Within r2SCAN+rVV10, an O vacancy near the interface of monoclinic HfO2(001) on amorphous SiO2 (6.0 Å into the amorphous SiO2 from interface 1, total charge 0, reaction: Si-Si + NH3 → Si-NH2 + H-Si) (remark: one path at one site in one model; not checked against measurements) is found to have an initial-state energy relative to the isolated neutral site and gas-phase NH3 of -0.21 eV, an ETS relative to neutral site + NH3(g) of 1.63 eV and a final-state energy relative to the isolated neutral site and gas-phase NH3 of -0.59 eV.